Calculated properties

harmonic transition-state theory on RPBE//rev-vdW-DF2 predicts that the reaction CHCHCC* → C2H2* + C2* on Al/Rh-terminated RhAl(110) has a log10(k$_{1}$/s⁻¹), forward step, T = 200 °C of -3.8, a log10(k$_{1}$/s⁻¹), forward step, T = 300 °C of -1.0, a log10(k$_{1}$/s⁻¹), forward step, T = 400 °C of 1.1 and a common logarithm of the rate constant of the back reaction in s⁻¹ per site, at 300 °C and unit coverages of -0.2.
DD-RSH-CAM predicts that a rhenium atom occupying a silicon lattice site (Re$_\text{Si}$) in 3C-silicon carbide in F$\bar{4}$3m has a shortest Re–C separation, defect charge +2 of 1.93 Å, a Re off-site displacement, q = +2 of 0.01 Å, a shortest Re–C separation, defect charge 0 of 1.97 Å and a Re off-site displacement, q = 0 of 0.07 Å.
rev-vdW-DF2 gives Ru(acac)(CO) adsorbed on Al-terminated RuAl(100) (acac: acetylacetonate) a shortest Ru–Al bond length between adsorbate and surface of 2.33 Å, a shortest O–Al bond length between adsorbate and surface of 1.79 Å, a r$_{max}$(Ru–C), adsorbate-internal bonds of 2.26 Å, a longest C–C bond in the adsorbed species of 1.51 Å and a r$_{max}$(C–O), adsorbate-internal bonds of 1.35 Å.
GGA-PBEsol predicts that wurtzite InN in P63mc has a nearest-neighbor N–In distance (4 In atoms) of 2.16 Å.
PBEsol on rescaled r²SCAN geometries gives an unsupported (111) film with a thickness of 0.66 nm, made of rhodium metal (Rh) in Fm$\bar{3}$m (thickness: 3 atomic layers, adsorbate: N (ordered, top side only), coverage: 8 atoms/nm²) (remark: functionals differ widely on its moments) a density of states at the Fermi energy per conductor atom of 1.59 states/(eV atom).
r²SCAN on rescaled PBEsol geometries predicts that an unsupported (111) film with a thickness of 2.26 nm, made of platinum (Pt) in Fm$\bar{3}$m (10 atomic layers thick, [10$\bar{1}$] transport direction, T = 300 K) (remark: not checked against measurements) has a width-normalized ballistic conductance at ΔE$_{F}$ = -0.2 eV of 52.8 G₀/nm, a width-normalized ballistic conductance at ΔE$_{F}$ = -0.1 eV of 55.1 G₀/nm, a width-normalized ballistic conductance at ΔE$_{F}$ = +0.1 eV of 44.9 G₀/nm and a width-normalized ballistic conductance at ΔE$_{F}$ = +0.2 eV of 39.2 G₀/nm.
r²SCAN+rVV10 predicts that a Pt monomer on bare AlN(10$\bar{1}$0) has a shortest interatomic distance to N at the equilibrium adsorption site (lowest in energy) of 1.98 Å, an adatom height at the lowest-energy site, relative to the outermost atom of the clean surface of 1.61 Å, a Bader partial charge at the energetically preferred site of -0.45 e and an abs(μ$_{spin}$) on the adatom (Hirshfeld, lowest site) of 0.00 μ_B.
r²SCAN gives ferroelectric orthorhombic (Pca2_1) Hf$_{0.5}$Zr$_{0.5}$O$_{2}$ with 3.12% uncompensated oxygen vacancies (per O site) ((001) film, +2% biaxial strain, one Hf$_{16}$Zr$_{16}$O$_{62}$ SQS) (remark: not checked against measurements) an a-axis lattice constant of 5.366 Å, a b-axis lattice parameter of 5.154 Å and a c-axis length of 5.002 Å.
ωB97M-V//ωB97X-D3(BJ) gives gaseous CoCl2(NMe3) (name: dichloro(trimethylamine)cobalt) a change in anion energy upon geometry optimization from the neutral structure of -0.17 eV.
HSE06 on r²SCAN geometries predicts that an O atom (bonded to 1 In, 1 Ga and 1 Zn; to 2 In, 1 Ga and 1 Zn without the defect; 3.26 Å from the defect) at an O vacancy holding two H (charge 0; as two H on metals; the missing O was bonded to 4 In; nearest metals In at 2.1 Å, In at 2.2 Å, In at 2.6 Å, In at 2.6 Å and In at 3.3 Å) in non-crystalline In–Ga–Zn oxide with [In]:[Ga]:[Zn] = 4:2:3 (remark: such values missed their lab check; a learned potential made the glass) has an electric quadrupole coupling constant C_Q of the O-17 nucleus of 3.86 MHz.
r²SCAN on HSE06 geometries gives a rhenium atom occupying a silicon lattice site (Re$_\text{Si}$) in alpha-quartz silicon dioxide (charge -1, spin 2, about C2 symmetry, nucleus: Re with 4 O at 1.95 to 1.98 Å, part of the defect and with the most spin) (remark: the ground state is unsure) a ∫(ρ↑ − ρ↓) dV over the atom's Voronoi cell of 3.108 electrons.
a collision-limit estimate on ωB97M-V//PBE0-D3(BJ) predicts that the gas-phase reaction FeCpMe(CO)2 → FeCp(CO)2 + Me (remark: not checked against measurements; unsure, as CCSD(T) disagrees) has an upper-bound log10 k(p→∞) at 200 °C, with k in s⁻¹ of -0.9, an upper-bound log10 k(p→∞) at 300 °C, with k in s⁻¹ of 2.5 and an upper-bound log10 k(p→∞) at 400 °C, with k in s⁻¹ of 5.0.
PBE0-D3(BJ)//ωB97X-D3(BJ) predicts that the gas-phase dissociative electron attachment e⁻ + HfCp2Br2 → HfCpBr2 + Cp⁻ (remark: not checked against measurements) has a 0 K thermochemical threshold energy of 2.16 eV.
PBEsol on r²SCAN geometries gives the three-layer twin on (111) in cadmium sulphide (CdS) in F$\bar{4}$3m (two-interface total) an electron potential-energy step across the fault, towards the cation face of 0.066 eV.
ωB97M-V//ωB97X-D3(BJ) predicts that the gas-phase dissociative ionization e⁻ + SeH(SMe) → SeH⁺ + SMe + 2 e⁻ (remark: not checked against measurements) has a 0 K thermochemical threshold energy of 12.07 eV.
r²SCAN with semicore states predicts that a Ga atom (bonded to 4 O at 1.82 to 1.87 Å) in non-crystalline In–Ga–Zn oxide with [In]:[Ga]:[Zn] = 10:1:1 (quenched sample no. 1, free of defects) (remark: such values missed their lab check; a learned potential made the glass) has a gallium-71 quadrupolar coupling C_Q of -15.0 MHz.
r²SCAN gives titanium-doped ZrO$_{2}$ in the polar Pca2_1 phase, Ti on 6.25% of cation sites ((111) film, 0% biaxial strain, Zr$_{30}$Ti$_{2}$O$_{64}$ SQS cell, homogeneous polarization switching via the tetragonal phase) (remark: the same calculation in r2SCAN+rVV10 missed its lab check; real films switch at far lower fields) an intrinsic switching field from the maximum slope of the energy path, forward of 7.8 MV/cm and a theoretical intrinsic coercivity from the steepest slope of the polarization-reversal path, backward of 9.4 MV/cm.
LAK on r²SCAN geometries gives an O atom (bonded to 3 In; 3.51 Å from the defect) at interstitial H (charge -1; as H on metal; nearest metals In at 1.8 Å, In at 2.2 Å, In at 2.8 Å, In at 3.4 Å and In at 3.5 Å) in amorphous In$_{2}$O$_{3}$ (a-In$_{2}$O$_{3}$) (remark: such values missed their lab check; a learned potential made the glass; usually not the lowest form at this charge) an electric quadrupole coupling constant C_Q of the O-17 nucleus of 4.82 MHz.
ωB97X-D3(BJ) gives gaseous Ti(NH2)3⁻ (singlet, anion of: triamidotitanium) (remark: a ground state's spin is unsure; more diffuse functions might bind the anion more; the ion is at best metastable) a shortest center-to-ligand Ti-N distance of 1.988 Å, a max. central atom-ligand distance d(Ti-N) of 1.994 Å, a smallest N–Ti–N bond angle of 118 deg and a widest N–Ti–N angle of 124 deg.
LAK on r²SCAN geometries gives an O atom (bonded to 3 In and 1 Ga; 2.68 Å from the defect) at interstitial H (charge -1; as H on metal; nearest metals Ga at 1.6 Å, Ga at 2.3 Å, In at 2.5 Å, Ga at 3.0 Å and Ga at 3.2 Å) in non-crystalline InGaZnO$_{4}$ formed by cooling at 270 kelvin per picosecond (remark: such values missed their lab check; a learned potential made the glass; usually not the lowest form at this charge) an electric quadrupole coupling constant C_Q of the O-17 nucleus of -2.90 MHz.
ωB97X-D3(BJ) gives gaseous WO(SiH2ClO)Cl3 a μ of 3.17 D.
r²SCAN predicts that hydrogen at an interstitial site (H$_\text{i}$) in bixbyite yttria (in the lowest-energy configuration along its migration path) (remark: not checked against measurements) has a relaxation volume for q = +1, E$_{F}$ at the VBM of 2.6 Å3 and a relaxation volume in charge state +1 with the Fermi level at the conduction band minimum of 7.0 Å3.
r²SCAN predicts that Ni migration by the interstitial mechanism in Mo2N in I41/amd (remark: not checked against measurements; the host's order may not be its lowest; the perfect host can distort, which makes this less sure; a lower, rearranged form of the interstitial may be missing) has a barrier to long-range 3D migration of 2.02 eV and a transition-state solution energy of Ni, highest saddle, vs. elemental bulk Ni of 4.31 eV.
r²SCAN gives a beryllium–hydrogen defect pair (Be$_\text{Ga}$–H$_\text{i}$) in gallium(III) nitride (GaN) (charge 0, C3v symmetry, atom: the defect's Be, with 3 N and 1 H as neighbours) a largest principal self-force constant with all other atoms frozen of 14.4 eV/Å², a middle eigenvalue of the on-site force-constant matrix with all other atoms held fixed of 14.1 eV/Å² and a minimum principal value of the onsite force-constant tensor Φ$_{ii}$ (all other atoms clamped) of 9.08 eV/Å².